[r2SCAN] Mn2Al3Si2 in Cm, neutral Al vacancy (site 3 of 3), 35-atom cell, from the pure elements: formation energy = 1.42 eV
[PBEsol] Mg2Rh3In in Cmmm, neutral In vacancy, 54-atom cell, from the pure elements: formation energy = 4.06 eV
[PBEsol] YFePdSi2 in I-4m2, Fe_i^{0}, 25-atom cell, from the pure elements: formation energy = 2.39 eV
[HSE06] Pb8S5SeTe2 in P2/m, Te_S^{0} (site 3 of 3), 32-atom cell, from the pure elements (remark: doubtful: it includes the strain energy of another functional's geometry): formation energy = 0.17 eV
[PBEsol] Mg3Au12In in P4/mmm, V_Mg^{0} (site 2 of 2), 32-atom cell, from the pure elements: formation energy = 1.97 eV
[PBEsol] Zr2TaGe2 in P4/mbm, Ge_Zr^{0}, 40-atom cell, from the pure elements: formation energy = 3.77 eV
[r²SCAN+rVV10] FeAlO4 in I41md, Fe_Al^{0}, 36-atom cell, from the pure elements (remark: not the ground state): formation energy = 4.18 eV
[r2SCAN] Pb6Sn2Se3Te5 in Amm2, Se_Pb^{0} (next to 5 Se and 1 Te), 32-atom cell, from the pure elements: formation energy = 2.47 eV
[LDA] Sn2Ge2SSe7 in Pm, H_i^{0}, 24-atom cell, from the pure elements (remark: doubtful: it includes the strain energy of another functional's geometry): formation energy = -0.31 eV
[PBEsol] palladium phosphide sulfide (PdPS) in P213, V_S^{0}, 24-atom cell, from the pure elements: formation energy = 2.01 eV
[HSE06] Hf2Ta2NbC5 in I4/mmm, neutral Nb vacancy, 50-atom cell, from the pure elements (remark: doubtful: it includes the strain energy of another functional's geometry): formation energy = 5.92 eV
[PBEsol] LaPdIn4Ga2 in P4/mmm, O_i^{0}, 32-atom cell, from the pure elements: formation energy = -2.51 eV
[r2SCAN] SrScSb in I4/mmm, Sb_Sc^{0}, 30-atom cell, from the pure elements: formation energy = -0.37 eV
[PET-OMat-S (machine-learned potential)] Mg2CdZnTe4 in Amm2, Cd_Zn^{0}, 48-atom cell, from the pure elements: formation energy = -0.09 eV
[PBEsol] Sr3Ta4O12 in Im-3, V_Ta^{0}, 38-atom cell, from the pure elements: formation energy = 6.33 eV
[HSE06] Ca4BiTe2I in I4/mmm, Li_i^{0}, 32-atom cell, from the pure elements (remark: doubtful: it includes the strain energy of another functional's geometry): formation energy = 1.03 eV
[PET-OMat-S (machine-learned potential)] Zr2TaMoC4 in P1, H_i^{0}, 32-atom cell, from the pure elements: formation energy = 1.13 eV
[MACE-MPA-0 (machine-learned potential)] Ni6In2C in P4/mmm, V_Ni^{0} (12-fold site), 36-atom cell, from the pure elements: formation energy = 0.63 eV
[r²SCAN+D3(BJ)-ATM] YScN2 in C2, V_N^{0} (site 1 of 3), 36-atom cell, from the pure elements: formation energy = 3.93 eV
[LDA] SrAg2Si2 in I4/mmm, V_Sr^{0}, 25-atom cell, from the pure elements (remark: doubtful: it includes the strain energy of another functional's geometry): formation energy = 4.69 eV
[r2SCAN] TiNi6Ge in P4/mmm, Ge_Ti^{0}, 32-atom cell, from the pure elements: formation energy = 1.08 eV
[GAM] UFeSi in Pnma, V_Fe^{0}, 24-atom cell, from the pure elements (remark: doubtful: it includes the strain energy of another functional's geometry): formation energy = 1.15 eV
[r2SCAN] Fe3Pt2Ni3 in Pmmm, Fe_Ni^{0} (next to 4 Fe, 4 Ni and 4 Pt), 32-atom cell, from the pure elements: formation energy = -0.01 eV
[MACE-MPA-0 (machine-learned potential)] Ba2LaTi2O7 in I4/mmm, V_O^{0} (site 2 of 3), 24-atom cell, from the pure elements: formation energy = 6.41 eV